DFT results

Task: estimate the RPBE result for S diffusion in Ru (bulk) (remark: the same calculation in r2SCAN missed its lab check).
Answer: activation energy for migration of the S–vacancy pair on Ru sites 1.50 eV and migration barrier of the S interstitial or interstitialcy 0.86 eV

Task: estimate the RPBE result for sulfur interfacial diffusion at the coincidence-lattice interface of Ru(0001) against N-terminated TiN(111) (16:13 heterointerface supercell, azimuthal angle 13.9°, misfit strain of 0.3% and 0.3% accommodated in TiN) (remark: the same calculation in r2SCAN missed its lab check; an idealized interface).
Answer: S_Ru–V_Ru pair migration barrier along [2-1-10] 1.80 eV and S_Ru–V_Ru pair migration barrier along [01-10] 1.80 eV